DFT results

| formula | symmetry | method | remark | mixing enthalpy with respect to Pm Cd3ZnS3Te and Pm Mg3ZnS3Te [meV/atom] |
|---|---|---|---|---|
| MgCd2ZnS3Te | #6 | HSEsol | doubtful: it includes the strain energy of another functional's geometry | 5.891 |